DFT results

Calculations on NiCo2Fe5 [#139] with EAM (force field) yield a bulk elastic modulus of 170 GPa.
With SevenNet-l3i5 (machine-learned potential), we obtain for FeMnSr3O7 [#63] (remark: not the ground state) a bulk elastic modulus of 116 GPa.
With PET-MAD-S 1.6 (machine-learned potential), we obtain for AuSn [Cmmm] (remark: doubtful) a bulk elastic modulus of 79 GPa.
With HSE06, we obtain for TiWCa2O6 [#12] a bulk elastic modulus of 195 GPa.
With PBEsol, we obtain for SnIn2ZnN4 [#6] (at the lattice parameters of ZnGa2SnN4) a bulk elastic modulus of 264 GPa.
With SevenNet-l3i5+D3(BJ) (machine-learned potential), we obtain for ZnGa2GeO6 [R3] a bulk elastic modulus of 196 GPa.
Calculations on CsCoBr3 [Pm-3m] with r2SCAN (remark: not the ground state) yield a bulk elastic modulus of 36 GPa.
Calculations on Hg3STe2 [P1] with MACE-MPA-0 (machine-learned potential) yield a bulk elastic modulus of 14 GPa.
Calculations on FeRhMnHf [#93] with SevenNet-l3i5 (machine-learned potential) yield a bulk elastic modulus of 167 GPa.
With SevenNet-l3i5 (machine-learned potential), we obtain for NbCoSi [R-3m] a bulk elastic modulus of 151 GPa.
With PET-OMat-S (machine-learned potential), we obtain for AgSbSe2 [#166] a bulk elastic modulus of 57 GPa.
Calculations on Cr2V5Zr [#139] with SevenNet-l3i5 (machine-learned potential) yield a bulk elastic modulus of 167 GPa.